First-principles data

| crystal | symmetry | case | method | remark | result |
|---|---|---|---|---|---|
| monoclinic ZrScRh<sub>10</sub> | C2/m | -2.25% uniaxial strain along [100] | HISS | - | cell volume per atom 14.3 A^3/atom |
| monoclinic In<sub>2</sub>Al<sub>3</sub>GaAs<sub>4</sub>P<sub>2</sub> | Cm | - | r²SCAN+D3(BJ) | - | calculated minimum direct band gap 1.111 eV |
| Ga2Al5As2Sb5 | R3m | +1.2% uniaxial strain along [0001] | HSE06 | - | wavenumber of the lowest-lying optical phonon at the Brillouin zone centre (negative if imaginary) 31.43 cm⁻¹ |
| tetragonal MgTi<sub>2</sub>Au<sub>3</sub> | P4/mmm | - | PBEsol | - | density of states within about 0.2 eV of the Fermi energy 0.931 states/eV per atom; degree of spin polarisation around E<sub>F</sub> 3.31 %; largest local magnetic moment (spin contribution) 0.497 Bohr magnetons |
| CdHg2Mn2O5 | R3m | on the lattice of CdHg2Zn2O5 | LDA | - | calculated energy gap 0.00 eV |
| monoclinic Na<sub>3</sub>TaO<sub>4</sub> (sodium orthotantalate) | C2/m | - | BLYP | doubtful | hole effective mass (harmonic mean over directions) 1.611 m_e |
| rhombohedral Ba<sub>2</sub>SrW<sub>2</sub>O<sub>9</sub> | R-3m | +1.12% shear strain between [1-100] and [0001] | BLYP | - | E(ε) − E(0) 0.241 meV atom⁻¹; shear stress τ 0.468 GPa |
| CuCoS2 | P21/m | - | GW (G0W0 from r²SCAN) | - | calculated energy gap 1.03 eV |